DFT results

1. I4/mmm Gd2BiO2 (101) on P-3m1 SrZn2P2 (0001): r2SCAN+rVV10 shortest nearest-neighbour distance across the interface 2.09 Å, potential step due to the interface dipole -2.36 eV
2. Fm-3m Au (100) on I4/mmm Nd2O2Te (103), fit 3: r2SCAN+rVV10 shortest nearest-neighbour distance across the interface 2.31 Å, potential step due to the interface dipole 1.49 eV
3. Fm-3m Pd (100) on I4_1/a BaWO4 (001): r2SCAN+rVV10 shortest nearest-neighbour distance across the interface 2.18 Å, potential step due to the interface dipole 1.01 eV
4. Pnma YCuS2 (100) on Fd-3m Si (100), fit 3: r2SCAN+rVV10 shortest nearest-neighbour distance across the interface 2.15 Å, potential step due to the interface dipole -0.310 eV
5. Pm-3m YPd3 (100) on Pnma BiCuS2 (001): r2SCAN+rVV10 shortest nearest-neighbour distance across the interface 2.35 Å, potential step due to the interface dipole -1.13 eV
6. Cmc2_1 SrBi2Ta2O9 (100) on Fd-3m MgAl2O4 (100): r2SCAN+rVV10 shortest nearest-neighbour distance across the interface 1.92 Å
7. P4/mmm FePt (101) on C2/m NbAs2 (001): r2SCAN+rVV10 shortest nearest-neighbour distance across the interface 2.46 Å, ΔΦ (film relative to the substrate) 0.920 eV
8. R-3m PtCoO2 (01-12) on Pmn2_1 Cu2ZnSiS4 (010): r2SCAN+rVV10 shortest nearest-neighbour distance across the interface 2.31 Å, potential step due to the interface dipole 0.347 eV
9. P4/mmm Sr2Nb5O9 (001) on Fm-3m SrO (100): r2SCAN+rVV10 shortest nearest-neighbour distance across the interface 2.36 Å, potential step due to the interface dipole 1.41 eV
10. Fm-3m CoSi2 (110) on Cmcm NaAlF4 (010): r2SCAN+rVV10 shortest nearest-neighbour distance across the interface 2.64 Å, potential step due to the interface dipole 1.22 eV
11. P-6m2 NbN (10-10) on Cmcm CaPtO3 (011), fit 2: r2SCAN+rVV10 shortest nearest-neighbour distance across the interface 1.99 Å, potential step due to the interface dipole -0.208 eV
12. Fm-3m Au (110) on Pnma NdScO3 (100), fit 2: r2SCAN+rVV10 shortest nearest-neighbour distance across the interface 2.18 Å, potential step due to the interface dipole 0.820 eV